Computed values

At the GGA-PBEsol level, Ti₆Be₂BC₆ (R-3m, No. 166) shows a formation energy from the elements of -0.71 eV/atom.
According to r2SCAN+rVV10, Pd₂P₃S (P2₁, No. 4) has a formation energy from the elements of -0.42 eV/atom.
According to r2SCAN meta-GGA, LaGeSbO6 (P312) has a formation energy from the elements of -2.36 eV/atom.
According to r2SCAN meta-GGA, Mg₂VN₂F (P6₃/mmc, No. 194) has a formation energy from the elements of -1.64 eV/atom.
At the r2SCAN meta-GGA level, ZrVSn (I4/mmm, No. 139) shows a formation energy from the elements of -0.40 eV/atom.
According to r2SCAN meta-GGA, V₇Fe₁₇Ga₄Al₄ (I4/mmm, No. 139) has a formation energy from the elements of -0.18 eV/atom.
According to r2SCAN meta-GGA, Ba3Al6Ge2O16 (P1) has a formation energy from the elements of -2.98 eV/atom.
At the HSE06 hybrid DFT level, V₂O₅ (Ama2, No. 40) shows a formation energy from the elements of -2.35 eV/atom. Experimentally, V2O5 (orthorhombic, Pmmn) has a formation enthalpy of -1551 kJ/mol (298 K).
At the r2SCANh level, CsRbLuGaO4 (Pca21) shows a formation energy from the elements of -2.43 eV/atom.
According to r2SCAN meta-GGA, W₄FeB₄ (C2/m, No. 12) has a formation energy from the elements of -0.37 eV/atom.
At the r2SCAN meta-GGA level, KSc₂Te₄ (P2/m, No. 10) shows a formation energy from the elements of -1.31 eV/atom.
According to r2SCAN+U, FeInF₅ (C2/c, No. 15) has a formation energy from the elements of -2.67 eV/atom.
According to HSE06 hybrid DFT, Hf₃TiO₂N₄ (Ibca, No. 73) has a formation energy from the elements of -2.20 eV/atom.
At the r2SCAN meta-GGA level, nickeline (NiAs) shows a formation energy from the elements of -0.29 eV/atom. Measurements on it find a formation enthalpy of -72 kJ/mol, or -0.373 eV/atom (hexagonal, 298 K).
According to r2SCAN meta-GGA, TaIrSi (Pnma) has a formation energy from the elements of -0.88 eV/atom.
At the r2SCAN+rVV10 level, CoNi₂Be₃ (P-3m1, No. 164) shows a formation energy from the elements of -0.40 eV/atom.